DFT-PBEsol gives grain boundary diffusion of S along the Σ7 (321)[-111] symmetric tilt boundary in fcc Ir (remark: the same calculation in r2SCAN missed its lab check) an energy of the substitutional S above the most stable state of S there of 0.00 eV, an energy of the pair of substitutional S and a vacancy on Ir sites above the most stable state of S there of 0.83 eV and an energy of the S interstitial or interstitialcy above the most stable state of S there of 0.93 eV. DFT-r2SCAN gives S migration along the Ti-terminated Rh(111)/TiN(111) coincidence interface (16:13 coincidence cell, rotation angle 13.9°, TiN strained by -0.4% and -0.4%) (remark: this method missed its lab check; an idealized interface) an energy of the substitutional S above the most stable state of S there of 0.00 eV, an energy of the pair of substitutional S and a vacancy on Rh sites above the most stable state of S there of 0.55 eV and an energy of the S interstitial or interstitialcy above the most stable state of S there of 1.05 eV. DFT-PBEsol predicts that migration of S along a Σ3 [1-10](112) symmetric tilt grain boundary in fcc-Rh (remark: the same calculation in r2SCAN missed its lab check) has an energy of the substitutional S above the most stable state of S there of 0.52 eV, an energy of the pair of substitutional S and a vacancy on Rh sites above the most stable state of S there of 1.53 eV and an energy of the S interstitial or interstitialcy above the most stable state of S there of 0.00 eV. RPBE gives S diffusion along the Σ5 (001) twist grain boundary in fcc Cu (remark: the same calculation in r2SCAN missed its lab check) an energy of the substitutional S above the most stable state of S there of 0.00 eV, an energy of the pair of substitutional S and a vacancy on Cu sites above the most stable state of S there of 0.15 eV and an energy of the S interstitial or interstitialcy above the most stable state of S there of 0.18 eV. DFT-PBEsol gives S diffusion along the coincidence interface of Rh(111) with O-terminated α-quartz SiO2(0001) (matched at 13:4 surface cells, rotated by 13.9°, SiO2 strained by -1.5% and -1.5%) (remark: the same calculation in r2SCAN missed its lab check; an idealized interface) an energy of the substitutional S above the most stable state of S there of 0.00 eV, an energy of the pair of substitutional S and a vacancy on Rh sites above the most stable state of S there of 0.05 eV and an energy of the S interstitial or interstitialcy above the most stable state of S there of 0.85 eV.